With r²SCAN, we obtain for Si segregated at the Σ5 (210)[001] symmetric tilt grain boundary in bcc Mo (solute on the roomiest Mo site, 0.89 nm² of boundary per solute atom) (remark: this method missed its lab check) a segregation energy ΔE_seg from a bulk Mo substitutional site (negative if bound) of 0.26 eV.